Within DFT-HSE06, LiNi₃O₄ (C2/m, #12) (remark: without scattering by spins) is found to have a lattice thermal conductivity along a at 300 K by the Boltzmann equation in HSE06 of 8.64 W/(m K), a lattice thermal conductivity along b at 300 K by the Boltzmann equation in HSE06 of 10.47 W/(m K), a lattice thermal conductivity along c at 300 K by the Boltzmann equation in HSE06 of 10.88 W/(m K), a mean lattice thermal conductivity with one isotope of each element at 300 K by the Boltzmann equation in HSE06 of 10.05 W/(m K) and a lattice thermal conductivity in its best direction at 300 K by the Boltzmann equation in HSE06 of 11.24 W/(m K).
Within r2SCAN's bands fitted to HSE06's (with spin-orbit coupling), Cu₂MgSiSe₂S₂ (C2, #5) is found to have a band gap of the bands used, in HSE06 with spin-orbit coupling of 2.46 eV.
In4AsP3 (I-42m) was studied in r2SCAN+rVV10, where its volume equals 26.1 Å³/atom.
NaSrHfSbO₆ (F4̄3m, #216) was studied in DFT-r2SCAN, where its density equals 6.48 g/cm³, its energy above competing phases equals 12 meV/atom and its cohesive energy equals 5.59 eV/atom.
Within ensemble Monte Carlo (on r2SCAN's valleys corrected by HSE06), Zn₃Al₂Se₆ (R3, #146) is found to have a fall of the electrons' velocity between the field of its maximum and twice that field of 35 %, a maximum drift velocity of electrons of 1.57 10⁷ cm/s, a field at which electrons reach 90% of their maximum velocity of 33 kV/cm, an electron mobility along the field by Monte Carlo of 530 cm²/(V s), a field at the electrons' peak velocity of 44 kV/cm and a mean energy of electrons at 100 kV/cm of 0.564 eV.
an AgZn₆Ga₆(110) slab (Immm, #71) was studied in DFT-r2SCAN (remark: perhaps lowered by a distortion), where its surface energy equals 0.46 J/m2.
an ordered Mg₀.₂Zn₀.₈Te(312) slab (I4̄, #82) was studied in r2SCAN+rVV10, where its surface energy equals 0.44 J/m2.
lithium hexafluoroarsenate (LiAsF₆) (R3̄, #148) was studied in BSE on r2SCAN, where its linear dichroism of the F K edge equals 0.10 Mb and its depth of the F K edge's first peak under the conduction band by the Bethe-Salpeter equation equals 4.7 eV.
La₃AlO (Pm3̄m, #221) was studied in r2SCAN+rVV10, at 300 K with vibrations, where its volume at 300 K with vibrations by r2SCAN equals 25.53 Å³ per atom.
a MnNi₆Ge(100) slab (Fm3̄m, #225) was studied in DFT-r2SCAN, where its surface energy equals 2.27 J/m2.
Within Boltzmann equation in r2SCAN+U, with Mg's mass set to 50.9, CsMgVF₆ (Imma, #74) (temperature: 300, mass of: Mg, mass: 50.9) is found to have a mean width of the phonons, as a share of their frequency, at 300 K by the Boltzmann equation in r2SCAN+U, with one element's mass changed of 4.87 %, a share of the lattice thermal conductivity that is tunnelling between modes at 300 K by the Boltzmann equation in r2SCAN+U, with one element's mass changed of 34.24 %, a share of the heat-carrying phonons' scattering that is by four-phonon collisions at 300 K by the Boltzmann equation in r2SCAN+U, with one element's mass changed of 22.4 % and a free path beyond which half of the heat is carried at 300 K by the Boltzmann equation in r2SCAN+U, with one element's mass changed of 1.5 nm.
CuMg₂AlSe₄ (I4̄, #82) was studied in DFT-r2SCAN, where its volume equals 23.8 Å³/atom.